First-principles data

| Crystal | Symmetry | System | Functional | Remark | Result | experiment |
|---|---|---|---|---|---|---|
| C2H3N | P21/c | - | vdW-DF2 | - | lowest optical phonon at the zone centre (negative if imaginary) 66.61 cm⁻¹ | - |
| CuZrP2 | P4/nmm | - | MACE-MPA-0 (machine-learned potential) | - | formation energy -0.79 eV/atom | - |
| KSn2As2 | R-3m | - | GGA-PBEsol | - | density of states within about 0.2 eV of the Fermi level 0.361 states/eV per atom | - |
| C16H28N2O2Zn | C2 | - | RS-DDH | doubtful: the k-mesh, or the interpolation on it, may be too coarse | computed smallest direct gap 6.087 eV | - |
| BaMgNi5P2 | P4/mmm | +0.5% uniaxial strain along [110] | GGA-PBEsol | - | density of states within about 0.2 eV of the Fermi level 0.654 states/eV per atom; energy relative to the unstrained cell 0.003 meV/atom; uniaxial stress, positive in tension 0.086 GPa | - |
| ZrCo2Sb | P63/mmc | - | RPA@r²SCAN | - | formation energy -0.40 eV/atom | - |
| ScGaGe | Cmcm | - | MS1 | - | computed band gap 0.00 eV | - |
| NiPt | P2/m | - | MACE-MPA-0 (machine-learned potential) | - | volume 13.5 Å³/atom | - |
| TlInP2S6 | P21 | - | GGA-PBEsol | - | formation energy -0.35 eV/atom | - |
| La3Pd4Pb4 | Immm | - | r²SCAN | - | density of states within about 0.4 eV of the Fermi level 0.587 states/eV per atom | - |
| FeCoPd4Ni10 | C2/m | uniaxial strain ∥ [010]: +0.5% | r²SCAN | - | density of states within about 0.4 eV of the Fermi level 0.984 states/eV per atom; spin polarisation near the Fermi level -66.57 %; largest spin moment on one atom 3.121 μB; energy relative to the unstrained cell 0.208 meV/atom; uniaxial stress, positive in tension 1.017 GPa | - |
| TeAsI | P21/m | +1.2% biaxial strain in the (100) plane | PBEsol+D3(BJ) | - | electron effective mass 0.22 m_e | - |
| 1T-TiSe2 | P-3m1 | at 0.5 GPa | r²SCAN+D3(BJ) | - | density of states within about 0.2 eV of the Fermi level 0.235 states/eV per atom; mean Fermi velocity 3.329 10⁵ m/s; shear modulus (Hill average) 28.27 GPa; Young's modulus (Hill average) 69.18 GPa; elastic constant C11 124.3 GPa; elastic constant C12 28.40 GPa | TiSe2 (trigonal, P-3m1) at ambient pressure: C11 = 120 GPa (single crystal, inelastic neutron scattering), C12 = 42 GPa (single crystal, inelastic neutron scattering) |
| V4CuTe8 | F-43m | - | PET-OMat-S (machine-learned potential) | - | formation energy -0.32 eV/atom | - |
| hexagonal SrNiO3 | P63/mmc | +3% strain along [1-100], no Poisson relaxation | r²SCAN+rVV10 | - | energy relative to the unstrained cell 6.135 meV/atom; uniaxial stress, positive in tension 5.381 GPa | - |
| CdMnTe2 | R3m | - | SevenNet-0+D3(BJ) (machine-learned potential) | not the ground state | volume 32.4 Å³/atom | - |
| ZnY2Pd3 | P4/mmm | ε_biax = -2% in the (001) plane | r²SCAN | - | density 8.303 g/cm³ | - |
| AgCu | P4/mmm | - | r²SCAN | - | elastic Debye temperature 271.3 K | - |
| C5H12S4 | I-4 | - | SCAN | doubtful: it includes the strain energy of another functional's geometry | formation energy -0.14 eV/atom | - |
| Zr2Sn | P4/nmm | - | WC | doubtful: it includes the strain energy of another functional's geometry | formation energy -0.50 eV/atom | - |
| C6H2F4 | P21/c | - | PBEsol+D3(BJ) | doubtful: it includes the strain energy of another functional's geometry | formation energy -0.63 eV/atom | - |
| Fe4Ir2GaGe | P-4m2 | - | HSE06 | - | density of states within about 0.2 eV of the Fermi level 0.244 states/eV per atom; spin polarisation near the Fermi level 26.35 %; largest spin moment on one atom 3.406 μB | - |
| NaRhS2 | R-3m | - | GGA-PBEsol | - | lattice constant a 3.600 Å; lattice constant c 18.57 Å; density 4.543 g/cm³; mean distance to the nearest neighbour 2.493 Å | - |
| ZrTiVS6 | Cm | on the lattice of ZrTiVSe6 | r²SCAN | - | magnetic moment 0.11 μB/atom | - |
| Ti2CoNi2Si4 | P-3m1 | - | r²SCAN | - | elastic constant C33 228.3 GPa; elastic constant C44 43.13 GPa; Poisson's ratio (Hill average) 0.354; longitudinal speed of sound in a polycrystal 6.816 km/s; transverse speed of sound in a polycrystal 3.236 km/s; elastic Debye temperature 451.9 K | - |
| NbRe2S2Se4 | P3m1 | - | r²SCAN+D3(BJ) | - | volume 20.7 Å³/atom | - |
| AgIn2AsS4 | Pmn21 | - | MACE-MPA-0 (machine-learned potential) | doubtful: it relaxed to a cell whose proportions differ from the given one's by over 8% | volume 23.7 Å³/atom | - |
| Mg2VO3 | Immm | - | TASK | - | magnetic moment 0.00 μB/atom | - |
| C12H6N2O2S2 | P21/c | under 6 GPa | evGW0@r²SCAN | - | computed band gap 2.00 eV | - |
| CsK4LiBi2 | P3m1 | - | HSEsol | - | computed band gap 0.33 eV | - |
| Ba3PbO4 | Amm2 | - | r²SCAN | - | volume 20.6 Å³/atom | - |
| HgTe | F-43m | - | PET-OMAD-S (machine-learned potential) | - | energy relative to the P63/mmc structure -113.9 meV/atom | - |